Calculated properties

Ni8GeSi7 (Cm), +0.8% biaxial strain in the (001) plane by GFN1-xTB (tight binding) (remark: doubtful: it relaxed to a cell whose proportions differ from the given one's by over 8%) -> average volume per atom 14 Å^3/atom